{"formula": "CuNbTe2", "sg": "P21/m", "xc": "r2SCAN+rVV10", "current spin polarization (I_maj − I_min)/(I_maj + I_min) [%]": 0.00, "root mean square Fermi velocity [10⁵ m/s]": 3.27, "smallest unscreened plasma frequency for any polarisation direction [eV]": 1.46, "bulk resistivity times mean free path, ρ_0λ [10⁻¹⁶ Ω m²]": 41.5, "product of bulk resistivity and mean free path along the most favourable axis [10⁻¹⁶ Ω m²]": 28.4, "ρ_0λ along the worst transport axis [10⁻¹⁶ Ω m²]": 69.5}
{"formula": "Hf2Ge", "sg": "I4/mcm", "xc": "r2SCAN+rVV10", "current spin polarization (I_maj − I_min)/(I_maj + I_min) [%]": 0.00, "root mean square Fermi velocity [10⁵ m/s]": 5.11, "smallest unscreened plasma frequency for any polarisation direction [eV]": 2.91, "bulk resistivity times mean free path, ρ_0λ [10⁻¹⁶ Ω m²]": 19.1, "product of bulk resistivity and mean free path along the most favourable axis [10⁻¹⁶ Ω m²]": 11.1, "ρ_0λ along the worst transport axis [10⁻¹⁶ Ω m²]": 30.1}
{"formula": "ZrAuGa", "sg": "P-6m2", "xc": "DFT-r2SCAN", "current spin polarization (I_maj − I_min)/(I_maj + I_min) [%]": 0.00, "smallest unscreened plasma frequency for any polarisation direction [eV]": 1.92, "plasma frequency maximized over polarization directions [eV]": 2.42, "bulk resistivity times mean free path, ρ_0λ [10⁻¹⁶ Ω m²]": 40.4, "product of bulk resistivity and mean free path along the most favourable axis [10⁻¹⁶ Ω m²]": 37.2, "ρ_0λ along the worst transport axis [10⁻¹⁶ Ω m²]": 42.2}
{"formula": "LaYIn6", "sg": "P4/mmm", "xc": "DFT-r2SCAN", "current spin polarization (I_maj − I_min)/(I_maj + I_min) [%]": 0.00, "smallest unscreened plasma frequency for any polarisation direction [eV]": 5.75, "plasma frequency maximized over polarization directions [eV]": 5.84, "bulk resistivity times mean free path, ρ_0λ [10⁻¹⁶ Ω m²]": 12.9, "product of bulk resistivity and mean free path along the most favourable axis [10⁻¹⁶ Ω m²]": 12.7, "ρ_0λ along the worst transport axis [10⁻¹⁶ Ω m²]": 12.9}
{"formula": "shandite Rh3Tl2S2", "xc": "r2SCAN+rVV10", "current spin polarization (I_maj − I_min)/(I_maj + I_min) [%]": 0.00, "root mean square Fermi velocity [10⁵ m/s]": 3.30, "smallest unscreened plasma frequency for any polarisation direction [eV]": 2.90, "bulk resistivity times mean free path, ρ_0λ [10⁻¹⁶ Ω m²]": 19.0, "product of bulk resistivity and mean free path along the most favourable axis [10⁻¹⁶ Ω m²]": 17.2, "ρ_0λ along the worst transport axis [10⁻¹⁶ Ω m²]": 20.1}
{"formula": "Ti3GaC2", "sg": "P63/mmc", "xc": "DFT-r2SCAN", "current spin polarization (I_maj − I_min)/(I_maj + I_min) [%]": 0.00, "smallest unscreened plasma frequency for any polarisation direction [eV]": 1.85, "plasma frequency maximized over polarization directions [eV]": 4.21, "bulk resistivity times mean free path, ρ_0λ [10⁻¹⁶ Ω m²]": 18.4, "product of bulk resistivity and mean free path along the most favourable axis [10⁻¹⁶ Ω m²]": 13.6, "ρ_0λ along the worst transport axis [10⁻¹⁶ Ω m²]": 62.5}
{"formula": "L12 TiIr3", "sg": "Pm-3m", "xc": "DFT-r2SCAN", "current spin polarization (I_maj − I_min)/(I_maj + I_min) [%]": 0.00, "smallest unscreened plasma frequency for any polarisation direction [eV]": 5.88, "plasma frequency maximized over polarization directions [eV]": 5.88, "bulk resistivity times mean free path, ρ_0λ [10⁻¹⁶ Ω m²]": 8.1, "product of bulk resistivity and mean free path along the most favourable axis [10⁻¹⁶ Ω m²]": 8.1, "ρ_0λ along the worst transport axis [10⁻¹⁶ Ω m²]": 8.1}
{"formula": "MoSn2", "sg": "I4/mmm", "xc": "DFT-r2SCAN", "current spin polarization (I_maj − I_min)/(I_maj + I_min) [%]": 0.00, "smallest unscreened plasma frequency for any polarisation direction [eV]": 1.14, "plasma frequency maximized over polarization directions [eV]": 1.44, "bulk resistivity times mean free path, ρ_0λ [10⁻¹⁶ Ω m²]": 117.3, "product of bulk resistivity and mean free path along the most favourable axis [10⁻¹⁶ Ω m²]": 103.9, "ρ_0λ along the worst transport axis [10⁻¹⁶ Ω m²]": 125.4}
{"formula": "Y5SiS4", "sg": "I4/m", "xc": "DFT-r2SCAN", "current spin polarization (I_maj − I_min)/(I_maj + I_min) [%]": 0.00, "smallest unscreened plasma frequency for any polarisation direction [eV]": 4.62, "plasma frequency maximized over polarization directions [eV]": 5.28, "bulk resistivity times mean free path, ρ_0λ [10⁻¹⁶ Ω m²]": 16.7, "product of bulk resistivity and mean free path along the most favourable axis [10⁻¹⁶ Ω m²]": 14.3, "ρ_0λ along the worst transport axis [10⁻¹⁶ Ω m²]": 18.2}
{"formula": "BiThTe", "sg": "P4/nmm", "xc": "r2SCAN+rVV10", "current spin polarization (I_maj − I_min)/(I_maj + I_min) [%]": 0.00, "root mean square Fermi velocity [10⁵ m/s]": 7.12, "smallest unscreened plasma frequency for any polarisation direction [eV]": 1.29, "bulk resistivity times mean free path, ρ_0λ [10⁻¹⁶ Ω m²]": 21.0, "product of bulk resistivity and mean free path along the most favourable axis [10⁻¹⁶ Ω m²]": 15.0, "ρ_0λ along the worst transport axis [10⁻¹⁶ Ω m²]": 105.6}
{"formula": "TiFeAs", "sg": "P-62m", "xc": "DFT-r2SCAN", "current spin polarization (I_maj − I_min)/(I_maj + I_min) [%]": 0.00, "smallest unscreened plasma frequency for any polarisation direction [eV]": 1.23, "plasma frequency maximized over polarization directions [eV]": 2.41, "bulk resistivity times mean free path, ρ_0λ [10⁻¹⁶ Ω m²]": 32.1, "product of bulk resistivity and mean free path along the most favourable axis [10⁻¹⁶ Ω m²]": 17.5, "ρ_0λ along the worst transport axis [10⁻¹⁶ Ω m²]": 55.0}
{"formula": "Sn4SbTe7", "sg": "P-3m1", "xc": "r2SCAN+rVV10", "current spin polarization (I_maj − I_min)/(I_maj + I_min) [%]": 0.00, "root mean square Fermi velocity [10⁵ m/s]": 4.27, "smallest unscreened plasma frequency for any polarisation direction [eV]": 2.08, "bulk resistivity times mean free path, ρ_0λ [10⁻¹⁶ Ω m²]": 35.0, "product of bulk resistivity and mean free path along the most favourable axis [10⁻¹⁶ Ω m²]": 31.1, "ρ_0λ along the worst transport axis [10⁻¹⁶ Ω m²]": 46.8}
{"formula": "ZrRh2Au", "sg": "P4/mmm", "xc": "DFT-r2SCAN", "current spin polarization (I_maj − I_min)/(I_maj + I_min) [%]": -19, "smallest unscreened plasma frequency for any polarisation direction [eV]": 3.99, "plasma frequency maximized over polarization directions [eV]": 4.39, "bulk resistivity times mean free path, ρ_0λ [10⁻¹⁶ Ω m²]": 12.2, "product of bulk resistivity and mean free path along the most favourable axis [10⁻¹⁶ Ω m²]": 11.1, "ρ_0λ along the worst transport axis [10⁻¹⁶ Ω m²]": 15.5}
{"formula": "SrMgGa4", "sg": "P6/mmm", "xc": "DFT-r2SCAN", "current spin polarization (I_maj − I_min)/(I_maj + I_min) [%]": 0.00, "smallest unscreened plasma frequency for any polarisation direction [eV]": 4.69, "plasma frequency maximized over polarization directions [eV]": 7.32, "bulk resistivity times mean free path, ρ_0λ [10⁻¹⁶ Ω m²]": 11.1, "product of bulk resistivity and mean free path along the most favourable axis [10⁻¹⁶ Ω m²]": 9.3, "ρ_0λ along the worst transport axis [10⁻¹⁶ Ω m²]": 17.8}
{"formula": "Hf2PtN", "sg": "Cmcm", "xc": "DFT-r2SCAN", "current spin polarization (I_maj − I_min)/(I_maj + I_min) [%]": 0.00, "smallest unscreened plasma frequency for any polarisation direction [eV]": 3.00, "plasma frequency maximized over polarization directions [eV]": 5.04, "bulk resistivity times mean free path, ρ_0λ [10⁻¹⁶ Ω m²]": 12.5, "product of bulk resistivity and mean free path along the most favourable axis [10⁻¹⁶ Ω m²]": 9.7, "ρ_0λ along the worst transport axis [10⁻¹⁶ Ω m²]": 20.9}
{"formula": "Ba3ReN4", "sg": "Pmn21", "xc": "DFT-r2SCAN", "current spin polarization (I_maj − I_min)/(I_maj + I_min) [%]": 100, "smallest unscreened plasma frequency for any polarisation direction [eV]": 0.39, "plasma frequency maximized over polarization directions [eV]": 0.51, "bulk resistivity times mean free path, ρ_0λ [10⁻¹⁶ Ω m²]": 372.0, "product of bulk resistivity and mean free path along the most favourable axis [10⁻¹⁶ Ω m²]": 301.0, "ρ_0λ along the worst transport axis [10⁻¹⁶ Ω m²]": 461.2}
{"formula": "AgBi3", "sg": "Imm2", "xc": "r2SCAN+rVV10", "current spin polarization (I_maj − I_min)/(I_maj + I_min) [%]": 0.00, "root mean square Fermi velocity [10⁵ m/s]": 9.45, "smallest unscreened plasma frequency for any polarisation direction [eV]": 4.88, "bulk resistivity times mean free path, ρ_0λ [10⁻¹⁶ Ω m²]": 14.1, "product of bulk resistivity and mean free path along the most favourable axis [10⁻¹⁶ Ω m²]": 10.3, "ρ_0λ along the worst transport axis [10⁻¹⁶ Ω m²]": 19.7}
{"formula": "Sb3Te2", "sg": "R-3m", "xc": "DFT-r2SCAN", "current spin polarization (I_maj − I_min)/(I_maj + I_min) [%]": 0.00, "smallest unscreened plasma frequency for any polarisation direction [eV]": 4.20, "plasma frequency maximized over polarization directions [eV]": 4.81, "bulk resistivity times mean free path, ρ_0λ [10⁻¹⁶ Ω m²]": 17.7, "product of bulk resistivity and mean free path along the most favourable axis [10⁻¹⁶ Ω m²]": 16.6, "ρ_0λ along the worst transport axis [10⁻¹⁶ Ω m²]": 20.4}
{"formula": "Li2TiAs2", "sg": "P-3m1", "xc": "r2SCAN+rVV10", "current spin polarization (I_maj − I_min)/(I_maj + I_min) [%]": 0.00, "root mean square Fermi velocity [10⁵ m/s]": 4.03, "smallest unscreened plasma frequency for any polarisation direction [eV]": 1.90, "bulk resistivity times mean free path, ρ_0λ [10⁻¹⁶ Ω m²]": 48.8, "product of bulk resistivity and mean free path along the most favourable axis [10⁻¹⁶ Ω m²]": 44.6, "ρ_0λ along the worst transport axis [10⁻¹⁶ Ω m²]": 60.2}
{"formula": "LiMgIn", "sg": "P63/mmc", "xc": "r2SCAN+rVV10", "current spin polarization (I_maj − I_min)/(I_maj + I_min) [%]": 0.00, "root mean square Fermi velocity [10⁵ m/s]": 9.00, "smallest unscreened plasma frequency for any polarisation direction [eV]": 4.75, "bulk resistivity times mean free path, ρ_0λ [10⁻¹⁶ Ω m²]": 16.8, "product of bulk resistivity and mean free path along the most favourable axis [10⁻¹⁶ Ω m²]": 12.9, "ρ_0λ along the worst transport axis [10⁻¹⁶ Ω m²]": 20.0}
{"formula": "CsSn6Te8", "sg": "C2/m", "xc": "r2SCAN+rVV10", "current spin polarization (I_maj − I_min)/(I_maj + I_min) [%]": 0.00, "root mean square Fermi velocity [10⁵ m/s]": 3.83, "smallest unscreened plasma frequency for any polarisation direction [eV]": 0.52, "bulk resistivity times mean free path, ρ_0λ [10⁻¹⁶ Ω m²]": 42.8, "product of bulk resistivity and mean free path along the most favourable axis [10⁻¹⁶ Ω m²]": 25.6, "ρ_0λ along the worst transport axis [10⁻¹⁶ Ω m²]": 574.4}
{"formula": "CoAl6Ge2", "sg": "P-62m", "xc": "r2SCAN+rVV10", "current spin polarization (I_maj − I_min)/(I_maj + I_min) [%]": 0.00, "root mean square Fermi velocity [10⁵ m/s]": 9.30, "smallest unscreened plasma frequency for any polarisation direction [eV]": 3.80, "bulk resistivity times mean free path, ρ_0λ [10⁻¹⁶ Ω m²]": 19.3, "product of bulk resistivity and mean free path along the most favourable axis [10⁻¹⁶ Ω m²]": 11.1, "ρ_0λ along the worst transport axis [10⁻¹⁶ Ω m²]": 30.5}
{"formula": "O3-LiTiS2", "xc": "r2SCAN+rVV10", "current spin polarization (I_maj − I_min)/(I_maj + I_min) [%]": 58, "root mean square Fermi velocity [10⁵ m/s]": 3.07, "smallest unscreened plasma frequency for any polarisation direction [eV]": 0.93, "bulk resistivity times mean free path, ρ_0λ [10⁻¹⁶ Ω m²]": 34.3, "product of bulk resistivity and mean free path along the most favourable axis [10⁻¹⁶ Ω m²]": 24.7, "ρ_0λ along the worst transport axis [10⁻¹⁶ Ω m²]": 157.0}
{"formula": "ordered Ta0.75Nb0.25", "sg": "Fm-3m", "xc": "r2SCAN+rVV10", "current spin polarization (I_maj − I_min)/(I_maj + I_min) [%]": 0.00, "root mean square Fermi velocity [10⁵ m/s]": 6.55, "smallest unscreened plasma frequency for any polarisation direction [eV]": 8.82, "bulk resistivity times mean free path, ρ_0λ [10⁻¹⁶ Ω m²]": 4.3, "product of bulk resistivity and mean free path along the most favourable axis [10⁻¹⁶ Ω m²]": 4.3, "ρ_0λ along the worst transport axis [10⁻¹⁶ Ω m²]": 4.3}